Computed values

OH/NH-terminated β-Si₃N₄(0001) (6.0 OH nm⁻², 6.0 NH nm⁻²), band of the N-H stretch of hydrogen-bonded NH bonded to two Si (one mode per cell) at the reacting site before the step O-H* + SiMe3(NMe2) → O-SiMe3* + HNMe2, simulation cell of 1.5 nm² by DFT (PBEsol) → bond length averaged over the stretching bonds 1.038 Å
α-cristobalite SiO₂(101) with a single-silanol density of 4.9 nm⁻², band of the O-H stretch of hydrogen-bonded OH bonded to Si (the higher in wavenumber of 2 such; one mode per cell) at the reacting site after the step O-SiMe3* + ZrCp(NMe2)3 → O-Zr(C5H5)(NMe2)2* + SiMe3(NMe2) (earlier: SiMe3(NMe2) binds at O-H and loses NMe2 as HNMe2), simulation cell of 1.6 nm² by rev-vdW-DF2 (remark: the product may have lower forms) → bond length averaged over the stretching bonds 0.991 Å